Calculated properties

According to PBEsol on r2SCAN+rVV10 geometries, a vacuum-separated ZrO2 (101) slab containing 6 cation planes and constructed from the tetragonal structure (space group P42/nmc) (indexed on a 3.6 × 3.6 × 5.2 Å cell, bare, doped with 2 La for Zr and 1 O vacancy per 45 Å² cell, dopants in the outermost cation layer) (remark: the same calculation in r2SCAN+rVV10 missed its lab check; the doped film is only metastable with the dopants in the middle) has a segregation energy from the film's middle (negative if favorable) of -0.958 eV per La.
According to r2SCAN on r2SCAN+rVV10 geometries, a vacuum-separated Hf0.5Zr0.5O2 (-111) slab containing 6 cation layers and constructed from the monoclinic structure (space group P21/c) (Hf and Zr in alternate planes, bare, doped with 1 La for Hf and 1 interstitial H per 44 Å² cell, dopants in the outermost cation layer) (remark: the same calculation in r2SCAN+rVV10 missed its lab check) has a segregation energy from the film's middle (negative if favorable) of -2.659 eV per La.